Computed values

CdTe in F-43m, perfect 60° dislocation, Burgers vector 1/2⟨110⟩, line along ⟨110⟩, glide plane (111), lowest core structure found, dipole array with cores 22 Å apart
functional: r2SCAN meta-GGA
remark: the same calculation in HSE06 missed its lab check
HOMO position above bulk E<sub>v</sub>, both cores considered, bulk bandgap 1.17 eV: 0.59 eV
lowest empty electronic level of the two cores, referenced to the bulk E<sub>v</sub> (E<sub>g</sub>,bulk = 1.17 eV): 1.10 eV

AlN in P63mc, basal 30° Shockley partial, Burgers vector 1/3⟨1-100⟩, line along ⟨11-20⟩, glide plane (0001), core structure: shuffle set, without the glide set's core column, dipole array with cores 14 Å apart
functional: r2SCAN meta-GGA
remark: the same calculation in HSE06 missed its lab check
HOMO position above bulk E<sub>v</sub>, both cores considered, bulk bandgap 4.91 eV: 0.81 eV
lowest empty electronic level of the two cores, referenced to the bulk E<sub>v</sub> (E<sub>g</sub>,bulk = 4.91 eV): 1.52 eV

SiC in P6<sub>3</sub>mc, hexagonal, 30° Shockley partial on (0001), 4H polytype, Burgers vector 1/3⟨1-100⟩, line along ⟨11-20⟩, glide plane (0001), core structure: glide set, with its core atoms paired along the line, dipole array with cores 17 Å apart
functional: dielectric-dependent r2SCAN hybrid on r2SCAN geometries
remark: the same calculation in HSE06 missed its lab check
HOMO position above bulk E<sub>v</sub>, both cores considered, bulk bandgap 3.51 eV: 0.48 eV
lowest empty electronic level of the two cores, referenced to the bulk E<sub>v</sub> (E<sub>g</sub>,bulk = 3.51 eV): 3.33 eV

GaP in F-43m, cubic, intrinsic Frank partial, Burgers vector 1/3⟨111⟩, line along ⟨110⟩, fault plane (111), core structure: 5/7 ring, with every atom fourfold, dipole array with cores 16 Å apart
functional: dielectric-dependent r2SCAN hybrid on r2SCAN geometries
remark: the same calculation in HSE06 missed its lab check; the cell has little or no gap, so it may not be converged; an electronic state is unsure
HOMO position above bulk E<sub>v</sub>, both cores considered, bulk bandgap 2.35 eV: 1.03 eV
lowest empty electronic level of the two cores, referenced to the bulk E<sub>v</sub> (E<sub>g</sub>,bulk = 2.35 eV): 1.25 eV

GaN in P6<sub>3</sub>mc, hexagonal, pure screw threading dislocation with b = [0001], Burgers vector [0001], line along [0001], core structure: double 6 ring, with bonds between like atoms, dipole array with cores 19 Å apart
functional: dielectric-dependent r2SCAN hybrid on r2SCAN geometries
remark: the same calculation in HSE06 missed its lab check
highest occupied electronic state referenced to the bulk valence band edge (bulk E<sub>g</sub> = 3.7 eV): 1.22 eV
energy of the lowest empty state with respect to the top of the bulk valence band, at a bulk energy gap of 3.7 eV: 3.54 eV

Si in Fd-3m, Frank partial of vacancy type, Burgers vector 1/3⟨111⟩, line along ⟨110⟩, fault plane (111), lowest core structure found, dipole array with cores 16 Å apart
functional: r2SCAN meta-GGA
remark: the same calculation in HSE06 missed its lab check
HOMO position above bulk E<sub>v</sub>, both cores considered, bulk bandgap 0.77 eV: 0.06 eV
lowest empty electronic level of the two cores, referenced to the bulk E<sub>v</sub> (E<sub>g</sub>,bulk = 0.77 eV): 0.38 eV

ZnSe in F-43m, 90° Shockley partial, Burgers vector 1/6⟨112⟩, line along ⟨110⟩, glide plane (111), lowest core structure found, dipole array with cores 19 Å apart
functional: r2SCAN meta-GGA
remark: the same calculation in HSE06 missed its lab check
HOMO position above bulk E<sub>v</sub>, both cores considered, bulk bandgap 1.88 eV: 1.34 eV
lowest empty electronic level of the two cores, referenced to the bulk E<sub>v</sub> (E<sub>g</sub>,bulk = 1.88 eV): 1.59 eV

GaSb in F-43m, 30° Shockley partial, Burgers vector 1/6⟨112⟩, line along ⟨110⟩, glide plane (111), core structure: Ga core: glide set, with its core atoms paired along the line; Sb core: glide set, unreconstructed, dipole array with cores 21 Å apart
functional: HSE06 on r2SCAN geometries
remark: this method missed its lab check; the cell has little or no gap, so it may not be converged; bands overlap or are partly filled
HOMO position above bulk E<sub>v</sub>, both cores considered, bulk bandgap 0.78 eV: 0.05 eV
lowest empty electronic level of the two cores, referenced to the bulk E<sub>v</sub> (E<sub>g</sub>,bulk = 0.78 eV): 0.13 eV

InN in P63mc, threading screw (c-type) dislocation, Burgers vector [0001], line along [0001], lowest core structure found, dipole array with cores 20 Å apart
functional: r2SCAN meta-GGA
remark: the same calculation in HSE06 missed its lab check; the cell has little or no gap, so it may not be converged
highest occupied electronic state referenced to the bulk valence band edge (bulk E<sub>g</sub> = 0.08 eV): 0.89 eV
energy of the lowest empty state with respect to the top of the bulk valence band, at a bulk energy gap of 0.08 eV: 0.98 eV

AlP in F-43m, cubic, pure-edge Lomer dislocation with b = a/2⟨110⟩, Burgers vector 1/2⟨110⟩, line along ⟨110⟩, glide plane (001), core structure: 5/7 ring, dipole array with cores 19 Å apart
functional: dielectric-dependent r2SCAN hybrid on r2SCAN geometries
remark: the same calculation in HSE06 missed its lab check; the crystal between the cell's cores is strongly sheared
HOMO position above bulk E<sub>v</sub>, both cores considered, bulk bandgap 2.58 eV: 0.97 eV
lowest empty electronic level of the two cores, referenced to the bulk E<sub>v</sub> (E<sub>g</sub>,bulk = 2.58 eV): 2.34 eV

ZnTe in F-43m, cubic, intrinsic Frank partial, Burgers vector 1/3⟨111⟩, line along ⟨110⟩, fault plane (111), lowest core structure found, dipole array with cores 20 Å apart
functional: r2SCAN meta-GGA
remark: the same calculation in HSE06 missed its lab check
HOMO position above bulk E<sub>v</sub>, both cores considered, bulk bandgap 1.8 eV: 0.78 eV
lowest empty electronic level of the two cores, referenced to the bulk E<sub>v</sub> (E<sub>g</sub>,bulk = 1.8 eV): 1.21 eV

Ge in Fd-3m, cubic, pure-edge Lomer dislocation with b = a/2⟨110⟩, Burgers vector 1/2⟨110⟩, line along ⟨110⟩, glide plane (001), core structure: 5/7 ring, dipole array with cores 20 Å apart
functional: HSE06 on r2SCAN geometries
remark: this method missed its lab check; the cell has little or no gap, so it may not be converged; an electronic state is unsure; the crystal between the cell's cores is strongly sheared
highest occupied electronic state referenced to the bulk valence band edge (bulk E<sub>g</sub> = 0.77 eV): 0.05 eV
energy of the lowest empty state with respect to the top of the bulk valence band, at a bulk energy gap of 0.77 eV: 0.14 eV

InP in F-43m, Frank partial of vacancy type, Burgers vector 1/3⟨111⟩, line along ⟨110⟩, fault plane (111), lowest core structure found, dipole array with cores 18 Å apart
functional: HSE06 on r2SCAN geometries
remark: this method missed its lab check
HOMO position above bulk E<sub>v</sub>, both cores considered, bulk bandgap 1.36 eV: 0.13 eV
lowest empty electronic level of the two cores, referenced to the bulk E<sub>v</sub> (E<sub>g</sub>,bulk = 1.36 eV): 1.36 eV

BN in F-43m, cubic, 90° Shockley partials, Burgers vector 1/6⟨112⟩, line along ⟨110⟩, glide plane (111), lowest core structure found, dipole array with cores 12 Å apart
functional: dielectric-dependent r2SCAN hybrid on r2SCAN geometries
remark: the same calculation in HSE06 missed its lab check
HOMO position above bulk E<sub>v</sub>, both cores considered, bulk bandgap 6.68 eV: 1.87 eV
lowest empty electronic level of the two cores, referenced to the bulk E<sub>v</sub> (E<sub>g</sub>,bulk = 6.68 eV): 4.13 eV

ZnS in F-43m, cubic, perfect dislocation of 60° character, Burgers vector 1/2⟨110⟩, line along ⟨110⟩, glide plane (111), core structure: glide set, with a 5/7 ring and a single period, dipole array with cores 19 Å apart
functional: r2SCAN meta-GGA
remark: the same calculation in HSE06 missed its lab check
HOMO position above bulk E<sub>v</sub>, both cores considered, bulk bandgap 2.71 eV: 1.32 eV
lowest empty electronic level of the two cores, referenced to the bulk E<sub>v</sub> (E<sub>g</sub>,bulk = 2.71 eV): 1.93 eV

InAs in F-43m, perfect screw dislocation, Burgers vector 1/2⟨110⟩, line along ⟨110⟩, lowest core structure found, dipole array with cores 21 Å apart
functional: HSE06 on r2SCAN geometries
remark: this method missed its lab check
highest occupied electronic state referenced to the bulk valence band edge (bulk E<sub>g</sub> = 0.36 eV): 0.12 eV
energy of the lowest empty state with respect to the top of the bulk valence band, at a bulk energy gap of 0.36 eV: 0.41 eV

BAs in F-43m, cubic, Frank partial bounding an extrinsic stacking fault, Burgers vector 1/3⟨111⟩, line along ⟨110⟩, fault plane (111), core structure: 5/7 ring, with every atom fourfold, dipole array with cores 17 Å apart
functional: dielectric-dependent r2SCAN hybrid on r2SCAN geometries
remark: the same calculation in HSE06 missed its lab check; the cell has little or no gap, so it may not be converged; an electronic state is unsure
HOMO position above bulk E<sub>v</sub>, both cores considered, bulk bandgap 1.9 eV: 0.16 eV
lowest empty electronic level of the two cores, referenced to the bulk E<sub>v</sub> (E<sub>g</sub>,bulk = 1.9 eV): 0.56 eV

C in Fd-3m, cubic, 90° Shockley partials, Burgers vector 1/6⟨112⟩, line along ⟨110⟩, glide plane (111), core structure: glide set, with the single-period reconstruction, dipole array with cores 12 Å apart
functional: dielectric-dependent r2SCAN hybrid on r2SCAN geometries
remark: the same calculation in HSE06 missed its lab check
highest occupied electronic state referenced to the bulk valence band edge (bulk E<sub>g</sub> = 5.59 eV): 0.03 eV
energy of the lowest empty state with respect to the top of the bulk valence band, at a bulk energy gap of 5.59 eV: 5.00 eV

GaAs in F-43m, cubic, perfect dislocation of 60° character, Burgers vector 1/2⟨110⟩, line along ⟨110⟩, glide plane (111), core structure: glide set, with a 5/7 ring and a single period, dipole array with cores 20 Å apart
functional: dielectric-dependent r2SCAN hybrid on r2SCAN geometries
remark: the same calculation in HSE06 missed its lab check
HOMO position above bulk E<sub>v</sub>, both cores considered, bulk bandgap 1.37 eV: 0.17 eV
lowest empty electronic level of the two cores, referenced to the bulk E<sub>v</sub> (E<sub>g</sub>,bulk = 1.37 eV): 1.09 eV

AlSb in F-43m, cubic, non-dissociated screw dislocation, Burgers vector 1/2⟨110⟩, line along ⟨110⟩, core structure: shuffle set, in the middle of a six-membered ring, dipole array with cores 21 Å apart
functional: dielectric-dependent r2SCAN hybrid on r2SCAN geometries
remark: the same calculation in HSE06 missed its lab check
highest occupied electronic state referenced to the bulk valence band edge (bulk E<sub>g</sub> = 1.92 eV): 0.23 eV
energy of the lowest empty state with respect to the top of the bulk valence band, at a bulk energy gap of 1.92 eV: 1.45 eV

ZnO in P6<sub>3</sub>mc, hexagonal, 30° Shockley partial on (0001), Burgers vector 1/3⟨1-100⟩, line along ⟨11-20⟩, glide plane (0001), core structure: glide set, unreconstructed, dipole array with cores 15 Å apart
functional: r2SCAN meta-GGA
remark: the same calculation in HSE06 missed its lab check
HOMO position above bulk E<sub>v</sub>, both cores considered, bulk bandgap 1.26 eV: 0.84 eV
lowest empty electronic level of the two cores, referenced to the bulk E<sub>v</sub> (E<sub>g</sub>,bulk = 1.26 eV): 1.10 eV

AlAs in F-43m, cubic, 90° Shockley partials, Burgers vector 1/6⟨112⟩, line along ⟨110⟩, glide plane (111), core structure: glide set, with the single-period reconstruction, dipole array with cores 20 Å apart
functional: HSE06 on r2SCAN geometries
remark: this method missed its lab check; the cell has little or no gap, so it may not be converged; bands overlap or are partly filled
HOMO position above bulk E<sub>v</sub>, both cores considered, bulk bandgap 2.09 eV: 0.94 eV
lowest empty electronic level of the two cores, referenced to the bulk E<sub>v</sub> (E<sub>g</sub>,bulk = 2.09 eV): 0.98 eV